formula; space group; system; theory; remark; result
atomic N overlayer on ScSi(010) with Sc termination; -; axes c < a < b, 5.2 N atoms/nm²; RPBE on rescaled rev-vdW-DF2 geometries; the same calculation in rev-vdW-DF2 missed its lab check on pure metals; mean adsorption energy per N atom (N taken from gaseous NH3 minus 3/2 H2, negative if exothermic) 0.24 eV
wurtzite gallium(III) nitride; -; Sc–Li complex (Sc_Ga–Li_Ga), charge 0, spin 1, about Cs symmetry, nucleus: Li with 4 N at 1.93 to 2.22 Å, part of the defect, 2.22 Å from the atom with the most spin; r2SCAN on HSE06 geometries; -; "isotropic ⁷Li hyperfine coupling a -8.16 MHz; axial ⁷Li hyperfine coupling b (A∥ = a + 2b) -1.27 MHz; quadrupole coupling eQVzz/h of ⁷Li 0.33 MHz; net spin on the atom (in its Voronoi cell) 0.048 electrons"
cyclo[C(CHCH)CCCHCH]* → CHCHCCHCHCC* on Al-terminated NiAl(100); -; -; rev-vdW-DF2; this method missed its lab check; activation barrier from the adsorbed reactant 1.84 eV
layer of (001)-oriented m-HfO2 with an amorphous SiO2 underlayer; -; "Si atom (bonded to 3 O at 1.63 to 1.66 Å and 1 Si at 2.47 Å; 1.4 Å from the defect's centre; 5.7 Å into the amorphous SiO2 from the interface) at an O vacancy (charge 0; 4.9 Å into the amorphous SiO2 from the interface) in a stack"; PBEsol ΔSCF on HSE06 geometries; "atoms' shifts narrowly missed their lab check; one small model of the interface; the frozen core made Si's shifts 12% too large in test molecules"; "core-level Si 2p binding-energy shift (relative to the mean line inside the amorphous SiO2 without the defect) -0.38 eV; initial-state part of the Si 2p shift (relative to the mean line inside the amorphous SiO2 without the defect) 0.15 eV; final-state (screening) part of the Si 2p shift (relative to the mean line inside the amorphous SiO2 without the defect) -0.53 eV"
amorphous Ga-Zn oxide (Ga:Zn = 5:1); -; O atom (bonded to 3 Ga at 1.83 to 1.93 Å), defect-free, quenched sample 3; LAK on r2SCAN geometries; "such values missed their lab check; a learned potential made the glass"; quadrupole coupling C_Q of ¹⁷O 5.25 MHz
a single Ag adatom on Rh(110); -; -; transition-state theory on r2SCAN+rVV10 with PBEsol's prefactor; "this method missed its lab check on barriers; the slab's magnetism may be an artefact"; "rate per path of hopping in the easiest direction (25 °C) 130000 s⁻¹; rate per path of hopping in the easiest direction (100 °C) 3.5e+06 s⁻¹; rate per path of hopping in the easiest direction (250 °C) 1.6e+08 s⁻¹; rate per path of hopping in the easiest direction (400 °C) 1.3e+09 s⁻¹"
an α-In2Se3-type monolayer of AlGaSe2Te (Se-Al-Te-Ga-Se from the bottom); -; the polar form is the one with its fourfold metal below, in a form that is polar, but stacked as AbBaC, on its own relaxed lattice; LDA; "not checked against measurements; rough, as the gap is nearly or fully closed; the gap closes away from the polar form, so it's sensitive to the k-mesh; the polar form is unstable"; energy relative to the polar form -29.13 meV per 5-atom cell
amorphous indium-zinc oxide (1:2 In:Zn); -; "O atom (bonded to 2 In and 1 Zn; to 3 In and 1 Zn without the defect; 3.26 Å from the defect) at an O vacancy (charge 0; the missing O was bonded to 2 In and 2 Zn; nearest metals In at 1.7 Å, Zn at 2.1 Å, Zn at 2.4 Å, In at 2.6 Å and Zn at 3.2 Å)"; HSE06 on r2SCAN geometries; "such values missed their lab check; a learned potential made the glass; it may ionize in a larger cell; the sign means little, as η is near 1"; quadrupole coupling C_Q of ¹⁷O 1.92 MHz
bare Ir(111) surface; -; "O atom (in CO; bonded to C) of reacted Co(CO)3(NO) (split into C2CoNO3 (on Ir) and CO (on Ir)), surface concentration Γ = 0.98 nm⁻²"; r2SCAN ΔSCF on r2SCAN+rVV10 geometries; "not checked against measurements; other products may be lower"; "core-level O 1s binding-energy shift (relative to O bonded to C in gaseous Co(CO)3(NO), after adding the adsorbate-free surface's work function) -2.43 eV; initial-state part of the O 1s shift (relative to O bonded to C in gaseous Co(CO)3(NO), after adding the adsorbate-free surface's work function) 0.05 eV; final-state (screening) part of the O 1s shift (relative to O bonded to C in gaseous Co(CO)3(NO), after adding the adsorbate-free surface's work function) -2.48 eV"
SiO2(101) (α-cristobalite, 4.9 single silanols/nm²); -; "band of the rock of CH3 bonded to Si (mixed with the antisymmetric Si-C stretch of CH3 bonded to Si; the 3rd highest in wavenumber of 3 such; one mode per cell) at the reacting site before the step O-SiMe3* + WF6 → O-WF5* + SiMe3F (earlier: SiMe3(NMe2) binds at O-H and loses NMe2 as HNMe2), 1.6 nm² surface cell"; rev-vdW-DF2; not checked against measurements; infrared intensity (per cell, field normal to the surface) 0.8 km/mol
a shorted capacitor of polar (Pca21) Hf0.5Zr0.5O2 (001) between N-ended TiN(111) electrodes; -; 8 cation planes thick, ordered alloy, rock-salt TiN strained to fit the film, abrupt single-domain model, polarization counted from cubic fluorite, with 1/2 H added for each outermost cation at its top interface, polarized toward the top interface; PBEsol on r2SCAN+rVV10 geometries; "the same calculation in HSE06 missed its lab check; an electrode reconstructed"; "electron barrier (interface that the polarization points away from) 2.34 eV; electron barrier (interface that the polarization points toward) 3.58 eV; hole barrier (interface that the polarization points away from) 1.73 eV; hole barrier (interface that the polarization points toward) 0.50 eV"
cassiterite (stannic oxide); -; Sb–Al complex (Sb_Sn–Al_Sn), charge +1, spin 1/2, about C1 symmetry, nucleus: Sn with 6 O at 2.06 to 2.09 Å, 3.67 Å from the atom with the most spin; PBEsol on HSE06 geometries; -; net spin on the atom (in its Voronoi cell) -0.002 electrons
4H-carborundum; P6_3mc; vanadium at the Si position adjacent to Cl at the C position, 4H polytype, charge +2, spin 1, on the quasi-cubic site of C and the quasi-cubic site of Si, about C3v symmetry, nucleus: C with 4 Si at 1.87 to 1.89 Å, 4.02 Å from the atom with the most spin, mean of 6 alike; DD-PBE0 on HSE06 geometries; -; "isotropic ¹³C hyperfine coupling a 3.48 MHz; axial ¹³C hyperfine coupling b (A∥ = a + 2b) 0.54 MHz; net spin on the atom (in its Voronoi cell) 0.007 electrons"
amorphous phase of In-Ga-Zn-O with 3:2:1 cation stoichiometry; -; In atom (bonded to 6 O at 2.13 to 2.42 Å), defect-free, melt-quenched sample 6; r2SCAN with semicore states; "such values missed their lab check, which had only other elements; a learned potential made the glass"; quadrupole coupling C_Q of ¹¹⁵In -114 MHz
hydrogen-covered germanium (111) surface; -; "reaction Ge2H6(g) + H* → GeH3* + GeH4(g) (exchange with a surface group; the molecule's Ge atom gives one of its own H atoms to the leaving group, and takes the surface's) at a surface Ge atom, 1.25 nm² supercell"; transition-state theory on ωB97M-V//r2SCAN+rVV10; not checked against measurements; "log10 of the rate of crossing the barrier in s⁻¹ (from the gas at 1 Torr, per free site, 300 °C) -9.2; log10 of the rate of crossing the barrier in s⁻¹ (from the gas at 1 Torr, per free site, 400 °C) -7.3; log10 of the rate of crossing the barrier in s⁻¹ (from the gas at 1 Torr, per free site, 500 °C) -5.9; log10 of the rate constant of crossing the barrier in s⁻¹ (from the adsorbed state, 300 °C) -0.9; log10 of the rate constant of crossing the barrier in s⁻¹ (from the adsorbed state, 400 °C) 1.2; log10 of the rate constant of crossing the barrier in s⁻¹ (from the adsorbed state, 500 °C) 2.8"
β-Si3N4(0001) with 6.0 NH2 and 6.0 NH per nm²; -; "band of the bend of CH bonded to two C and Ru (mixed with the C-C stretch of CH bonded to two C and Ru; the highest in wavenumber of 7 such; 2 modes per cell) at the reacting site after the step Ru(chd)(CO)3 → Ru(chd)(CO)2* + CO (chd = 1,3-cyclohexadiene), 1.5 nm² cell"; r2SCAN+rVV10; "not checked against measurements; the product may have lower forms"; infrared intensity (per cell, field normal to the surface) 0.0 km/mol
layered hexagonal phase of GaN containing magnesium at 16.7% and titanium at 16.7% of the cation sites, constrained to stay flat; -; pinned to the wurtzite polymorph's (0001) surface mesh, biaxial in-plane strain of 0%, cation disorder from a single Ga32Mg8Ti8N48 SQS; r2SCAN+rVV10; -; "effective coordination number of N 3.3; mean bond length of N 1.884 Å"
amorphous Al2O3 with an amorphous ZrO2 overlayer; -; "Zr atom (bonded to 5 O at 2.01 to 2.12 Å; 3.6 Å from the defect's centre; 0.8 Å into the amorphous ZrO2 from the interface) at an O vacancy (charge +2; 4.1 Å into the amorphous ZrO2 from the interface) in a stack"; r2SCAN ΔSCF on HSE06 geometries; "atoms' shifts narrowly missed their lab check; one small model of the interface; includes a wider rearrangement of the stack"; core-level Zr 3d binding-energy shift (relative to the mean line inside the amorphous ZrO2 without the defect) 0.63 eV
rearranged form of amorphous HfO2 with F, then modified (O replaced by 2 F: 5.0 per nm²); -; recoil ejection of HfF5 from the surface, kick along the outward normal to the group HfF5 as a whole with ligands that it shared with its neighbours, which has 2 Hf-F and 4 F-Hf bonds to the surface and whose Hf lies 1.82 Å below the highest atom, 1.19 nm² cell at 0 K, one trajectory after a recoil of 7.741 eV; r2SCAN molecular dynamics; "may be off, as the trajectory didn't conserve energy well; a learned potential made the glass"; "gain in potential energy (at 401.03 fs) 5.36 eV; gain in potential energy (at 458.03 fs) 5.55 eV; gain in potential energy (at 542.03 fs) 5.75 eV"
PbZrO3; Pbam; Bi on Zr's site; HSE06; "a further charge may be stable; this method missed its lab check"; "highest stable charge 1 e; lowest stable charge -3 e"
niobium diboride (NbB2); P6/mmm; vacancy-mediated migration of Si, substituting for Nb, as a complex with a vacant Nb site; r2SCAN; "not checked against measurements; the ideal crystal is unstable in this method; a structure wasn't relaxed in its final electronic state"; solute-vacancy binding energy (positive if they attract) 0.62 eV
copper (Cu); Fm-3m; ordered alloy formed by replacing 1 out of every 16 Cu atoms with Sb, charge-neutral Cu15Sb supercell (Im-3m) under uniaxial tensile stress along [110]; r2SCAN; -; "strain energy (at 1% tensile strain) 0.5 meV/atom; strain energy (at 2.5% tensile strain) 2.5 meV/atom; strain energy (at 5% tensile strain) 8.3 meV/atom; strain energy (at 6.2% tensile strain) 11.8 meV/atom; strain energy (at 7.5% tensile strain) 15.3 meV/atom; strain energy (at 8.1% tensile strain) 17.1 meV/atom"
calcium-doped wurtzite ZnS (33.3% of cation sites); -; unstressed, disorder represented by a single Zn32Ca16S48 quasirandom cell; r2SCAN+rVV10; -; "volume per cation site 43.94 Å³; c/a ratio 1.554; mean internal parameter u 0.3920"
gas-phase dissociative ionization e⁻ + TiF(NMe2) → TiF + NMe2⁺ (rearranged) + 2 e⁻; -; -; r2SCAN-D4//ωB97X-D3(BJ); not checked against measurements; thermochemical threshold energy at 0 K 9.47 eV
interstitial Y in amorphous Si2N2O; -; q = +1 e, averaged over the simulation cells; r2SCAN+rVV10 on r2SCAN geometries; "not checked against measurements; a learned potential made the glass; the guest binds to a flaw of the glass in some cells; a lower path may be missing; the glass settles at the lowest site, which raises the barrier"; barrier to migrate 10 Å from its lowest site 4.89 eV
surface reaction AlH(CH3)2(ad) → AlH(CH3)(ad) + CH3(ad) on Al-terminated Al3Ti(110) after deposition of 17.1 Al atoms/nm²; -; supercell area of 1.4 nm²; RPBE//rev-vdW-DF2; this method puts whole depositions too far uphill; reaction energy (each species adsorbed separately) 0.12 eV
hexagonal lanthanum(III) oxide; P-3m1; In at the La position; HSE06; "a charge may not be stable; the carriers may be the host's own; a further charge may be stable"; highest stable charge 2 e
ruthenium metal (Ru); Fm-3m; isotropic in-plane tensile strain, (100) orientation, out-of-plane lattice spacing optimized; PBEsol; "not checked against measurements; in r2SCAN an instability sets in before the peak"; "ideal biaxial strength (first peak of the true stress) 36.1 GPa; engineering biaxial strain at the peak stress 11.3 %"
wurtzite aluminium nitride; P6_3mc; Ta at the Al position, charge +1, spin 1/2, about Cs symmetry, nucleus: Al with 4 N at 1.88 to 1.91 Å, 3.26 Å from the atom with the most spin; r2SCAN on HSE06 geometries; -; "quadrupole coupling eQVzz/h of ²⁷Al 2.06 MHz; net spin on the atom (in its Voronoi cell) 0.013 electrons"
Si(001) with an overlayer of Al2O3; -; "added P atom (bonded to 1 O at 1.65 Å and 2 Si at 2.30 to 2.31 Å; 0.5 Å into the Si from the interface) at a Si dangling bond (backed by two Si and one O) with P in place of the Si (charge 0; 0.5 Å into the Si from the interface) in a stack"; PBEsol ΔSCF on HSE06 geometries; "atoms' shifts narrowly missed their lab check; one small model of the interface"; core-level P 2p3/2 binding energy (from the valence band maximum of Si, calibrated to one measured line) 129.91 eV
formation of IrH(SiHCl2)Cl3 from IrCl3 and SiH2Cl2 by gas-phase oxidative addition; -; -; ωB97M-V//ωB97X-D3(BJ); -; "Eckart tunneling factor at the highest transition state (100 °C) 1; Eckart tunneling factor at the highest transition state (200 °C) 1; Eckart tunneling factor at the highest transition state (300 °C) 1; Eckart tunneling factor at the highest transition state (400 °C) 1"
entrance-channel complex of the gas-phase GeCl3CH3 + Al(CH3)3 → GeCl2(CH3)2 + Al(CH3)2Cl exchange reaction; -; total electron spin 0; r2SCAN-D4//ωB97X-D3(BJ); not checked against measurements; enthalpy at 298 K relative to the separated reactants -26.6 kJ/mol